CuAu-I ordered InGaAs2, In monovacancy complexed with a H interstitial, In and Ga in alternate (001) planes (the real alloy is mostly random), charge -2, Cs symmetry, local vibrational mode: the 2nd highest of 3, a bend or wag of H across its bond to As / r2SCAN / fractional contribution of the defect's hydrogen atom to the kinetic energy of the mode 0.97 / vibration angle of the defect's H atom with respect to the c-axis 90 °
4H-silicon carbide, Si-site Mg complexed with an O interstitial, 4H polytype, charge -1, Cs symmetry, local vibrational mode: the highest of 2, mainly a stretch of C-O / r2SCAN / fraction of the mode's kinetic energy on a C atom 1.36 Å from the defect's O atom 0.50 / fractional contribution of the defect's oxygen atom to the kinetic energy of the mode 0.48 / vibration angle of the defect's O atom with respect to the c-axis 27 °
wurtzite gallium(III) nitride, Ga-site Ge complexed with Ga-site Mg, charge 0, C1 symmetry, local vibrational mode: the 3rd highest of 4, in a phonon gap / r2SCAN / fractional contribution of the defect's magnesium atom to the kinetic energy of the mode 0.41 / modal KE fraction (nearby Ga, maximum of 3 values) 0.09 / squared amplitude of the normalised mass-weighted eigenvector on a nearby Ga atom (2nd largest value among 3 such atoms) 0.08 / fraction of the mode's kinetic energy on one N atom 2.02 Å from the defect Mg atom 0.04 / fractional contribution of a nearby gallium atom to the kinetic energy of the mode (3rd highest of 3 such contributions) 0.03 / fraction of the mode's kinetic energy on a nearby Ge atom 0.02
wurtzite AlN (space group P63mc), Be on Al's site next to C on N's site, charge +4, C1 symmetry, local vibrational mode: the 2nd highest of 3, shared by the defect's Be and C / r2SCAN / fractional contribution of the defect's carbon atom to the kinetic energy of the mode 0.53 / fractional contribution of the defect's beryllium atom to the kinetic energy of the mode 0.15 / fraction of the mode's kinetic energy on one N atom 1.43 Å from the defect C atom 0.15 / fraction of the mode's kinetic energy on one N atom 1.37 Å from the defect C atom 0.10 / fraction of the mode's kinetic energy on one N atom 1.60 Å from the defect Be atom 0.02 / vibration angle of the defect's C atom with respect to the c-axis 18 °
diamond-cubic Ge (space group Fd-3m), N on Ge's site next to Sn on Ge's site, at the measured lattice, charge -1, Cs symmetry, local vibrational mode: the highest of 2 / r2SCAN (remark: the structure may be metastable in r2SCAN) / fractional contribution of the defect's nitrogen atom to the kinetic energy of the mode 0.92 / mode KE fraction on one Ge at 1.91 Å from defect N (higher of 2 values) 0.04 / lower of the kinetic energy distribution (KED) fractions for the 2 germanium atoms 1.91 Å from the defect's nitrogen 0.04 / angle between ⟨110⟩ and the displacement of the defect N atom 0 °
argutite (germania), Ge-site As complexed with Ge-site Si, charge -1, C2v symmetry, local vibrational mode: the only one, in a phonon gap / r2SCAN (remark: may lie within the host's longitudinal optical band) / fraction of the mode's kinetic energy on a nearby As atom 0.03
cubic gallium(III) arsenide, Ga-site Be complexed with Ga-site Sn, charge 0, Cs symmetry, local vibrational mode: the 2nd highest of 3 / r2SCAN / fractional contribution of the defect's beryllium atom to the kinetic energy of the mode 0.93 / fraction of the mode's kinetic energy on an As atom 2.29 Å from the defect's Be (larger fraction of 2 such atoms) 0.03 / proportion of the vibrational mode's kinetic energy carried by an As neighbour 2.29 Å away from the Be of the defect (lesser share of 2 such neighbours) 0.03 / angle between ⟨110⟩ and the displacement of the defect Be atom 1 °
hexagonal La2O3 (space group P-3m1), Al on La's site next to F on O's site, charge +1, at a 6-fold site of O, Cs symmetry, local vibrational mode: the highest of 4, mainly a stretch of O-Al / r2SCAN / fractional contribution of the defect's aluminum atom to the kinetic energy of the mode 0.43 / fraction of the mode's kinetic energy on an O atom 1.80 Å from the defect's Al (largest fraction among 3 such atoms) 0.32 / fraction of the mode's kinetic energy on an O atom 1.80 Å from the defect's Al (2nd largest fraction among 3 such atoms) 0.10 / KE(O)/KE(mode) for O at 1.80 Å from defect Al (3rd highest ratio of 3 such atoms) 0.08 / vibration angle of the defect's Al atom with respect to the c-axis 88 °
B3 aluminum arsenide, As-site C, charge -1, Td symmetry, local vibrational mode: the highest of 4, 3-fold degenerate / r2SCAN / fractional contribution of the defect's carbon atom to the kinetic energy of the mode 0.83 / fraction of the mode's kinetic energy on an Al atom 2.03 Å from the defect's C (largest fraction among 4 such atoms) 0.04 / fraction of the mode's kinetic energy on an Al atom 2.03 Å from the defect's C (2nd largest fraction among 4 such atoms) 0.04 / KE(Al)/KE(mode) for Al at 2.03 Å from defect C (3rd highest ratio of 4 such atoms) 0.04 / 4th largest fractional contribution to the kinetic energy of the mode among the 4 aluminum atoms 2.03 Å from the defect's carbon atom 0.04
baddeleyite-type hafnia, Hf-site Si complexed with a Cu interstitial, charge +2, C1 symmetry, local vibrational mode: the only one, mainly a stretch of O-Si / r2SCAN (remark: may lie within the host's longitudinal optical band) / fraction of the mode's kinetic energy on one O atom 1.66 Å from the defect Si atom 0.62 / fractional contribution of the defect's silicon atom to the kinetic energy of the mode 0.28 / fraction of the mode's kinetic energy on one O atom 1.75 Å from the defect Si atom 0.02
HfZrO4 (space group Pc), N on O's site next to Y on Zr's site, polar orthorhombic phase, Hf and Zr in alternate (001) planes, charge +3, at a 3-fold site of O, C1 symmetry, local vibrational mode: the 2nd highest of 2, mainly a stretch of O-N / r2SCAN / fractional contribution of the defect's nitrogen atom to the kinetic energy of the mode 0.62 / fraction of the mode's kinetic energy on one O atom 1.36 Å from the defect N atom 0.29 / fraction of the mode's kinetic energy on one O atom 1.34 Å from the defect N atom 0.07
wurtzite ZnO (space group P63mc), N on O's site next to Si on Zn's site, charge +1, Cs symmetry, local vibrational mode: the 3rd highest of 10, mainly a stretch of O-Si / r2SCAN / fractional contribution of the defect's silicon atom to the kinetic energy of the mode 0.43 / fraction of the mode's kinetic energy on an O atom 1.69 Å from the defect's Si (largest fraction among 3 such atoms) 0.33 / fraction of the mode's kinetic energy on an O atom 1.69 Å from the defect's Si (2nd largest fraction among 3 such atoms) 0.12 / KE(O)/KE(mode) for O at 1.69 Å from defect Si (3rd highest ratio of 3 such atoms) 0.08 / vibration angle of the defect's Si atom with respect to the c-axis 20 °
cubic yttria, Y-site Al complexed with O-site N, charge +3, C1 symmetry, local vibrational mode: the 5th highest of 6 / r2SCAN / fractional contribution of the defect's nitrogen atom to the kinetic energy of the mode 0.39 / fraction of the mode's kinetic energy on one O atom 1.48 Å from the defect N atom 0.20 / fraction of the mode's kinetic energy on one O atom 1.77 Å from the defect Al atom 0.13 / fractional contribution of the defect's aluminum atom to the kinetic energy of the mode 0.09 / fraction of the mode's kinetic energy on one O atom 1.78 Å from the defect Al atom 0.04 / fraction of the mode's kinetic energy on one O atom 1.76 Å from the defect Al atom 0.04
HfSiO4 (hafnium orthosilicate) (space group I41/amd), Si-on-Hf antisite defect complexed with a Si-on-Hf antisite defect, charge +3, C1 symmetry, local vibrational mode: the 3rd highest of 4 found about its light atoms, in a phonon gap / r2SCAN (remark: further local modes may be missing) / fraction of the mode's kinetic energy on one of the two Si atoms of the defect 0.03 / proportion of the vibrational mode's kinetic energy carried by an O neighbour 1.68 Å away from the Si of the defect (lesser share of 2 such neighbours) 0.03 / fraction of the mode's kinetic energy on one O atom 1.72 Å from the defect Si atom 0.03
cubic diamond (carbon), interstitial C complexed with a H interstitial, charge 0, Cs symmetry, local vibrational mode: the highest of 7, mainly a stretch of C-H / r2SCAN / fractional contribution of the defect's hydrogen atom to the kinetic energy of the mode 0.94 / fractional contribution of the defect's carbon atom to the kinetic energy of the mode 0.06 / angle between ⟨110⟩ and the displacement of the defect H atom 3 °
zincblende SiGe (space group F-43m), Si-site C complexed with a Si monovacancy, an ordered alloy, charge -1, Cs symmetry, local vibrational mode: the highest of 3 / r2SCAN (remark: the ground state's spin is unsure; the cell may be too small) / fractional contribution of the defect's carbon atom to the kinetic energy of the mode 0.93 / mode KE fraction on one Ge at 2.11 Å from defect C (higher of 2 values) 0.02 / lower of the kinetic energy distribution (KED) fractions for the 2 germanium atoms 2.11 Å from the defect's carbon 0.02 / angle between ⟨110⟩ and the displacement of the defect C atom 2 °
theta-aluminum oxide (space group C2/m), Al-site Mg complexed with Al-site Si, charge 0, C1 symmetry, local vibrational mode: the only one, mainly a stretch of O-Si / r2SCAN (remark: may lie within the host's longitudinal optical band) / fraction of the mode's kinetic energy on one O atom 1.61 Å from the defect Si atom 0.52 / fractional contribution of the defect's silicon atom to the kinetic energy of the mode 0.35 / fraction of the mode's kinetic energy on one O atom 1.65 Å from the defect Si atom 0.04